DFT results

With r2SCAN+rVV10, we obtain for ScPd6Ge2 (space group P-62m) a mean density of states in a window of roughly ±0.4 eV centred on EF of 0.301 states/eV per atom. With DFT-r2SCAN, we obtain for the (11-20) surface of Sr2YS3 (space group P-3m1) (8.1 Å film) a mean density of states in a window of roughly ±0.2 eV centred on EF of 0.356 states/eV per atom. With DFT-r2SCAN, we obtain for the La₄O₂Sn₃Sr₂ (101) surface (space group I4/mmm, No. 139) (9.7 Å thick film) an ionisation energy of 2.5 eV. With DFT (LDA), we obtain for Fe3Co3Ni4 (space group P3m1) (remark: doubtful: it includes the strain energy of another functional's geometry) a heat of formation of 0.0 eV per atom. Calculations on a neutral missing Hf atom (V_{Hf}) (20-fold site) in Co₇Hf₃Ni₂ (space group C2/m, No. 12) (supercell size: 36 atoms, reference: pure elements) with MACE-MPA-0 (machine-learned potential) yield a formation energy of 4.3 eV. Calculations on Au replacing Pt (Au_{Pt}) (next to 8 Al, 1 Cu, 1 Ni and 4 Pt) in Al₆CuNi₃Pt₂ (space group Amm2, No. 38) (site fraction 1/4) with DFT-HSE06 yield a mean density of states in a window of roughly ±0.4 eV centred on EF of 0.229 states/eV per atom. Calculations on the neutral Ni self-interstitial (Niᵢ) in AlNiPPd₄ (space group P4/mmm, No. 123) (supercell size: 28 atoms, reference: pure elements) with DFT-PBEsol yield a formation energy of 1.6 eV. Calculations on Pb substituting for W in 2H-WS2 (space group P63/mmc) (1 in 8) with r2SCAN+rVV10 yield a substitution energy E_sub of 6.9 eV. With DFT-r2SCAN, we obtain for the neutral Te self-interstitial (Teᵢ) in Hg₂Te₇Zn₅ (space group I4̄m2, No. 119) (supercell size: 28 atoms, reference: pure elements) a formation energy of 1.4 eV. Calculations on the InRuZr₆ (101̄0) surface (space group R3̄, No. 148) (11.7 Å thick film) with DFT-PBEsol yield a mean density of states in a window of roughly ±0.2 eV centred on EF of 1.169 states/eV per atom. Calculations on a thin film exposing the (010) face of GaIrLaY (thickness ≈ 10 Å, indices referred to the ordered cell, Al substituted for the outermost Ga) with DFT-PBEsol yield a mean density of states in a window of roughly ±0.2 eV centred on EF of 0.855 states/eV per atom. Calculations on CuMnRbSTe (space group C222₁, No. 20) with PET-OMat-S (machine-learned potential) (remark: not the ground state) yield a GH of 8.27 GPa, a Hill Young's modulus EH of 22.47 GPa, a highest Gamma-point phonon wavenumber of the calculated cell of 275.0 1/cm, an energy relative to the composition-weighted average of RbCuMnTe₂ and RbCuMnS₂ in their I4̄m2 forms of 14.23 meV/atom, a Poisson's ratio from the Hill-averaged bulk and shear moduli of 0.358 and a longitudinal sound speed in the polycrystalline material of 2.869 km/s. With DFT-PBEsol, we obtain for a neutral missing Al atom (V_{Al}) (site 2 of 3) in Al₃As₆BGa₂ (space group Pm, No. 6) (supercell size: 24 atoms, reference: pure elements) a formation energy of 3.0 eV. Calculations on W2Mo (space group C2/m) with DFT-r2SCAN yield a mean density of states in a window of roughly ±0.4 eV centred on EF of 0.458 states/eV per atom. With vdW-DF-cx, we obtain for the neutral O self-interstitial (Oᵢ) in BaNb₂O₆Ti₂ (space group P4/mmm, No. 123) (supercell size: 33 atoms, reference: pure elements) (remark: doubtful: it includes the strain energy of another functional's geometry) a formation energy of -3.7 eV. With SG4, we obtain for the neutral Ga self-interstitial (Gaᵢ) in Ba₂GaPd₄Zn₃ (space group P4̄m2, No. 115) (supercell size: 30 atoms, reference: pure elements) (remark: doubtful: it includes the strain energy of another functional's geometry) a formation energy of 0.5 eV.